First-principles data

According to PBE, tetragonal FeMnNi$_{6}$ (No. 123) (+1% biaxial strain in the (001) plane) has a magnetization M of 1.25 Bohr magnetons per atom. At the PBE level, CuPt-ordered As$_{2}$GaIn (No. 160) shows a theoretical density of 5.200 g/cm3, a mean nearest-neighbour distance of 2.539 angstrom, a unit-cell parameter a of 4.223 angstrom, a c lattice constant of 20.74 angstrom and an average distance from the As site to its 4 nearest neighbors of 2.590 angstrom. At the PBEsol level, tetragonal AsBaPPd$_{2}$ (No. 123) (+2% biaxial strain in the (001) plane) shows an E$_{strained}$ − E$_{unstrained}$ of 6.101 meV per atom and an average in-plane normal stress (+ tensile, − compressive) of 2.607 GPa. According to PBE+D3(BJ), tetragonal AgI has a relative energy vs. the P63mc polymorph of 1.02 meV per atom. At the r2SCAN level, tetragonal Pb$_{2}$SSe (No. 129) (-1.5% biaxial strain in the (001) plane) shows a cell volume per atom of 27.4 Å3/atom. According to PBEsol, wurtzite BeS (P63mc) has a theoretical density of 2.402 g/cm3, a mean nearest-neighbour distance of 2.095 angstrom, a unit-cell parameter a of 3.414 angstrom, a c lattice constant of 5.628 angstrom and an average distance from the S site to its 4 nearest neighbors of 2.097 angstrom. Measurements on BeS (cubic, F-43m) find a density of 2.36 g/cm³ (298 K). At the PBEsol level, monoclinic AlGaN$_{2}$ (No. 8) (+1% uniaxial strain along [010]) shows a theoretical minimum vertical band gap of 2.911 eV. At the PBEsol level, h-O$_{3}$W (No. 191) (at 6 GPa) shows a volume change of -3.055 %.